Simulation summary

the (131) orthorhombic IrRhMn2 surface (#65) was studied in r2SCAN, where its electron work function equals 4.38 eV.
Within r2SCAN, the (10-10) surface of ScNi3H (P63/mmc) (no spin) is found to have an electron work function of 4.69 eV.
Within r2SCAN, the (310) antiperovskite PtMn3N surface is found to have an electron work function of 3.99 eV.
Within r2SCAN, the (101) surface of Hf10MnSb5 (I422) is found to have an electron work function of 3.60 eV.